{"compound": "CuAgLa", "space_group": "C2/m", "system": "(110)-oriented surface, 7.7 Å slab", "method": "r²SCAN", "mean density of states in a window of roughly ±0.2 eV centred on E_F [states/eV per atom]": 0.727}
{"compound": "Ga5IrZr3", "space_group": "P-62m", "method": "GGA-PBEsol", "mean density of states in a window of roughly ±0.2 eV centred on E_F [states/eV per atom]": 0.391, "isotropic shear modulus μ (Hill approximation) [GPa]": 75.92, "polycrystalline Young's modulus (Hill) [GPa]": 193.0, "elastic constant C11 [GPa]": 214.8, "elastic constant C12 [GPa]": 91.49, "elastic constant C13 [GPa]": 106.7}
{"compound": "Pt5In2", "space_group": "Cccm", "system": "(110) surface, 11.9 Å film", "method": "v2-sregTM", "mean density of states in a window of roughly ±0.2 eV centred on E_F [states/eV per atom]": 0.538}
{"compound": "HfSc2B6", "space_group": "P6/mmm", "system": "(10-10)-oriented surface, 4.7 Å slab", "method": "HSE", "mean density of states in a window of roughly ±0.2 eV centred on E_F [states/eV per atom]": 0.229}
{"compound": "Sr2AuCu", "space_group": "P21/m", "method": "DFT-LDA", "mean density of states in a window of roughly ±0.2 eV centred on E_F [states/eV per atom]": 0.540}
{"compound": "Zn2AgPt2", "space_group": "P4/mbm", "system": "(100)-oriented surface, 7.3 Å slab", "method": "SCAN+rVV10", "mean density of states in a window of roughly ±0.2 eV centred on E_F [states/eV per atom]": 0.271}
{"compound": "AlCo2Mo", "space_group": "P4/mmm", "system": "(110)-oriented surface, 9.5 Å slab", "method": "rev-vdW-DF2", "mean density of states in a window of roughly ±0.2 eV centred on E_F [states/eV per atom]": 0.918}
{"compound": "Au8In", "space_group": "C2/m", "system": "(100) surface, 12.9 Å film", "method": "GGA-PBEsol", "remark": "doubtful", "mean density of states in a window of roughly ±0.2 eV centred on E_F [states/eV per atom]": 0.328}
{"compound": "CrRh2", "system": "(010) film, about 14 Å thick ({10-10} on the underlying hexagonal axes), with Ir for the outermost Rh", "method": "r²SCAN", "mean density of states in a window of roughly ±0.2 eV centred on E_F [states/eV per atom]": 1.206}
{"compound": "V4GeSiN2", "space_group": "P-6m2", "method": "HSE", "mean density of states in a window of roughly ±0.2 eV centred on E_F [states/eV per atom]": 0.644}
{"compound": "La2Ir2Cu", "space_group": "Immm", "system": "(100) surface, 4.3 Å film", "method": "BEEF-vdW", "remark": "doubtful", "mean density of states in a window of roughly ±0.2 eV centred on E_F [states/eV per atom]": 0.671}
{"compound": "CuAuCaGe2", "space_group": "I-4m2", "system": "(100)-oriented surface, 10.6 Å slab", "method": "r2SCAN+SOC", "mean density of states in a window of roughly ±0.2 eV centred on E_F [states/eV per atom]": 0.416}